bare Cu(111) versus methylated amorphous SiO2 (a model of SiOCH), with 2.8 Si-CH3 and 1.4 OH per nm², initial uptake of Hf(NO3)4 with no inhibitor, precursor at 10 Pa by transition-state theory on r2SCAN+rVV10 (no better than guessing on published processes) (remark: this method missed its lab check on sticking probabilities; first steps on ideal surfaces, not a film's selectivity; one patch of a glass that a learned potential made; the slab may have a lower form; this approach missed its lab check on selectivity; uptake on Cu(111) may be too high; uptake on SiOCH may be too high) => orders of magnitude by which uptake on Cu(111) is faster than on SiOCH at 150 °C 0.5, orders of magnitude by which uptake on Cu(111) is faster than on SiOCH at 250 °C 1.5, orders of magnitude by which uptake on Cu(111) is faster than on SiOCH at 350 °C 2.3